monoclinic HfO2 in P21/c, Se on O's site, charge +2, on the O site with 3 Hf at 2.04 to 2.14 Å, atom: Hf with 6 O at 2.03 to 2.22 Å and 1 Se at 2.63 Å, 2.3 Å from the defect by r²SCAN → Hf Bader charge q (ground state) 2.55 e, defect-induced change in the Bader charge on hafnium -0.10 e